Simulation summary

Calculations on Ir on the B site in B2Hf [P6/mmm] with optB86b-vdW on r²SCAN geometries (remark: not checked against measurements; may not be converged with the cell's size) yield a heat of solution of iridium (references: bulk Ir and bulk B) of 4.89 eV.
Calculations on iodine trapped by the aluminum vacancy in AlOs [Pm-3m] (I next to 8 Os and 6 Al, including the vacancy's formation, I taken from HI with release of H2, removed Al referred to the pure element) with RPBE on rescaled r²SCAN geometries (remark: not checked against measurements) yield a dissolution energy neglecting zero-point vibrations of 5.03 eV and a dissolution energy with r2SCAN zero-point correction of 5.06 eV.
With PBEsol on r²SCAN geometries, we obtain for Ca on Ti's site in Ti2CN [I41/amd] (an ordered alloy) (remark: not checked against measurements) a heat of solution of calcium (references: bulk Ca and bulk Ti) of 3.69 eV.
With PBEsol on r²SCAN geometries, we obtain for Zn on the Co site in CoSi2 [Fm-3m] (remark: not checked against measurements) a heat of solution of zinc (references: bulk Zn and bulk Co) of 2.26 eV.
Calculations on one He atom in SnO2 with an amorphous structure (at one cell's lowest site, centred 1.9 Å from the nearest atom of the undisturbed glass, closest contact He to O 2.27 Å) with rev-vdW-DF2 on r²SCAN+rVV10 geometries (remark: not checked against measurements; a learned potential made the glass) yield an incorporation energy relative to the isolated gas species (negative if bound) of 0.49 eV.
Calculations on one Ar atom in Ta3N5 with an amorphous structure (at one cell's lowest site, centred 0.3 Å from the nearest atom of the undisturbed glass, closest contact Ar to Ta 2.81 Å) with r²SCAN on r²SCAN+rVV10 geometries (remark: not checked against measurements; a learned potential made the glass; bonds of the glass change) yield an incorporation energy relative to the isolated gas species (negative if bound) of 2.18 eV.
Calculations on Ca on the Ti site in B2Ti [P6/mmm] (rich limits set by the pure elements or spontaneous vacancies, ignoring other compounds) with optB86b-vdW on r²SCAN geometries (remark: not checked against measurements; may not be converged with the cell's size) yield a defect formation energy of dissolved Ca, Ti-rich chemical potentials, bulk Ca reference of 3.81 eV and a defect formation energy of dissolved Ca, B-rich chemical potentials, bulk Ca reference of 0.52 eV.
With HSE06 on r²SCAN geometries, we obtain for ruthenium interstitial in amorphous CaMgSi2O6 (charge +2, Fermi level at mid-gap, mean over cells' lowest sites) (remark: not checked against measurements; a learned potential made the glass) a solution energy relative to a free Ru atom of -3.19 eV.
With DFT (r2SCAN), we obtain for magnesium interstitial in amorphous La2Si2O7 (charge +2, Fermi level at mid-gap, mean over cells' lowest sites) (remark: not checked against measurements; a learned potential made the glass; the glass settled further in some cells) a formation energy in the Mg-rich limit (bulk Mg reference) of -3.60 eV and a solution energy relative to a free Mg atom of -5.31 eV.
With RPBE on r²SCAN geometries, we obtain for Zn on the Al site in Al3Ru2 [I4/mmm] (the lowest of the inequivalent sites) (remark: not checked against measurements) a heat of solution of zinc (references: bulk Zn and bulk Al) of 1.20 eV.
Calculations on Be on Si's site in IrSi [Pnma] with optB86b-vdW on r²SCAN geometries (remark: not checked against measurements) yield a heat of solution of beryllium (references: bulk Be and bulk Si) of 1.14 eV.
With PBEsol on rescaled RPBE geometries, we obtain for P in an interstitial position in Ni [Fm-3m] (ferromagnetic, most stable site, P next to 6 Ni, P taken from P2 gas) (remark: not checked against measurements) a dissolution energy neglecting zero-point vibrations of 0.09 eV and a dissolution energy with RPBE zero-point correction of 0.15 eV.
Calculations on Zr on the Sc site in Al3Sc [Pm-3m] with optB86b-vdW on r²SCAN geometries (remark: not checked against measurements) yield a heat of solution of zirconium (references: bulk Zr and bulk Sc) of -0.05 eV.
With optB86b-vdW on r²SCAN geometries, we obtain for Pd on the Al site in Al3Nb [I4/mmm] (the lowest of the inequivalent sites, rich limits set by the pure elements or spontaneous vacancies, ignoring other compounds) (remark: not checked against measurements) a defect formation energy of dissolved Pd, Nb-rich chemical potentials, bulk Pd reference of -0.78 eV and a defect formation energy of dissolved Pd, Al-rich chemical potentials, bulk Pd reference of -0.22 eV.
Calculations on K on the W site in NW2 [I4_1/amd] with optB86b-vdW on r²SCAN geometries (remark: not checked against measurements; the host's order may not be its lowest) yield a heat of solution of potassium (references: bulk K and bulk W) of 2.76 eV.
With DFT (r2SCAN), we obtain for La on the Si site in Si3Ti5 [P6_3/mcm] (remark: not checked against measurements) a heat of solution of lanthanum (references: bulk La and bulk Si) of 5.61 eV.
With r²SCAN on r²SCAN+rVV10 geometries, we obtain for one He atom in silicon-rich amorphous SiN:H containing 13 at.% hydrogen (modeled as Si52N56H16) (at one cell's lowest site, centred 2.48 Å from the nearest atom of the undisturbed glass, closest contact He to H 2.51 Å) (remark: not checked against measurements; the glass is a bond-switching model) an incorporation energy relative to the isolated gas species (negative if bound) of 0.02 eV.
With RPBE on r²SCAN geometries, we obtain for Na on the Al site in Al2Au [Fm-3m] (rich limits set by the pure elements or spontaneous vacancies, ignoring other compounds) (remark: not checked against measurements) a defect formation energy of dissolved Na, Au-rich chemical potentials, bulk Na reference of 0.50 eV and a defect formation energy of dissolved Na, Al-rich chemical potentials, bulk Na reference of 1.13 eV.
With PBEsol on r²SCAN geometries, we obtain for an extra Ir atom in amorphous Nb2O5 (charge +1, Fermi level at mid-gap, mean over cells' lowest sites) (remark: not checked against measurements; a learned potential made the glass; the glass settled further in some cells) a formation energy in the Ir-rich limit (bulk Ir reference) of 1.63 eV and a solution energy relative to a free Ir atom of -6.75 eV.
With optB86b-vdW on r²SCAN geometries, we obtain for Sb on N's site in V2N [P-31m] (the lowest of the inequivalent sites) (remark: not checked against measurements) a Sb impurity formation energy, referenced to bulk Sb and N2 of 8.90 eV.
Calculations on Ca on the Al site in AlSc [Pm-3m] (rich limits set by the pure elements or spontaneous vacancies, ignoring other compounds) with DFT (r2SCAN) (remark: not checked against measurements) yield a defect formation energy of dissolved Ca, Sc-rich chemical potentials, bulk Ca reference of 1.21 eV and a defect formation energy of dissolved Ca, Al-rich chemical potentials, bulk Ca reference of 2.19 eV.
With PBEsol on rescaled r²SCAN geometries, we obtain for iodine trapped by the titanium vacancy in Si2Ti [Fddd] (I next to 4 Ti and 10 Si, one Si atom moved from its own site to a site of Ti, including the vacancy's formation, I taken from I2 gas, removed Ti referred to the pure element) (remark: not checked against measurements) a dissolution energy neglecting zero-point vibrations of 5.82 eV and a dissolution energy with r2SCAN zero-point correction of 5.84 eV.
Calculations on Ga on the Nb site in NbSi2 [P6_222] (rich limits set by the pure elements or spontaneous vacancies, ignoring other compounds) with optB86b-vdW on r²SCAN geometries (remark: not checked against measurements) yield a defect formation energy of dissolved Ga, Nb-rich chemical potentials, bulk Ga reference of 4.08 eV and a defect formation energy of dissolved Ga, Si-rich chemical potentials, bulk Ga reference of 2.49 eV.
Calculations on Y on the Ta site in Si2Ta [P6_222] (rich limits set by the pure elements or spontaneous vacancies, ignoring other compounds) with optB86b-vdW on r²SCAN geometries (remark: not checked against measurements) yield a defect formation energy of dissolved Y, Ta-rich chemical potentials, bulk Y reference of 1.18 eV and a defect formation energy of dissolved Y, Si-rich chemical potentials, bulk Y reference of -0.18 eV.
With PBEsol on r²SCAN geometries, we obtain for interstitial Li in NbN [P-6m2] (remark: not checked against measurements) a Li defect formation energy (reference: elemental bulk Li) of 2.66 eV.
Calculations on Ir on N's site in Nb2N [P-31m] (the lowest of the inequivalent sites) with optB86b-vdW on r²SCAN geometries (remark: not checked against measurements) yield an Ir impurity formation energy, referenced to bulk Ir and N2 of 6.81 eV.
With r²SCAN+rVV10 on r²SCAN geometries, we obtain for tantalum interstitial in amorphous SiO2 (charge +2, Fermi level at mid-gap, mean over cells' lowest sites) (remark: not checked against measurements; a learned potential made the glass) a formation energy in the Ta-rich limit (bulk Ta reference) of 4.38 eV and a solution energy relative to a free Ta atom of -3.93 eV.
Calculations on an additional nickel atom in an amorphous Si-rich SiN:H matrix with 13 atomic percent hydrogen (charge -1, Fermi level at mid-gap, mean over cells' lowest sites) with DFT (r2SCAN) (remark: not checked against measurements; the glass is a bond-switching model; charge or spin leaves the guest in some cells) yield a formation energy in the Ni-rich limit (bulk Ni reference) of 1.38 eV and a solution energy relative to a free Ni atom of -3.21 eV.
With DFT (r2SCAN), we obtain for Li on the Ta site in CTa2 [P-3m1] (remark: not checked against measurements) a heat of solution of lithium (references: bulk Li and bulk Ta) of 2.92 eV.
With RPBE on r²SCAN geometries, we obtain for Cu on the Al site in AlRh [Pm-3m] (rich limits set by the pure elements or spontaneous vacancies, ignoring other compounds) (remark: not checked against measurements) a defect formation energy of dissolved Cu, Rh-rich chemical potentials, bulk Cu reference of -0.59 eV and a defect formation energy of dissolved Cu, Al-rich chemical potentials, bulk Cu reference of 1.00 eV.
With HSE06 on r²SCAN geometries, we obtain for an extra La atom in amorphous SrTiO3 (charge +3, Fermi level at mid-gap, mean over cells' lowest sites) (remark: not checked against measurements; a learned potential made the glass) a solution energy relative to a free La atom of -9.58 eV.
With DD-PBE0 on r²SCAN geometries, we obtain for one excess Sn atom in hydrogenated a-SiCN at 21 at.% H (charge +4, Fermi level at mid-gap, mean over cells' lowest sites) (remark: not checked against measurements; the glass is a bond-switching model; charge or spin leaves the guest in some cells; the guest binds to a flaw of the glass in some cells) a solution energy relative to a free Sn atom of 1.80 eV.